First-principles data

- low-density amorphous InGaZnO4 (5.24 g/cm³), In atom (bonded to 6 O; 3.07 Å from the defect) at interstitial H (charge -1; as H on metal; nearest metals Zn at 1.7 Å, Zn at 1.8 Å, In at 3.1 Å, In at 3.4 Å and Zn at 3.7 Å): DFT (r2SCAN) (remark: such values missed their lab check, which had only other elements; a learned potential made the glass; the structure isn't a minimum in HSE06; usually not the lowest form at this charge; includes a lasting rearrangement of the glass) ¹¹⁵In NQCC (C_Q) -150 MHz, asymmetry ηQ of the quadrupole coupling tensor 0.85